Calculated properties

| Crystal | Symmetry | Case | Functional | Remark | Directionally averaged hole effective mass (harmonic mean) [m_e] |
|---|---|---|---|---|---|
| K$_{2}$CaC$_{2}$O$_{6}$ | #166 | -1.5% biaxial strain parallel to (0001), zero out-of-plane strain | SCAN | doubtful | 2.152 |
| BaPbTi$_{2}$O$_{6}$ | #38 | at 6 GPa | PBEsol | doubtful | 0.842 |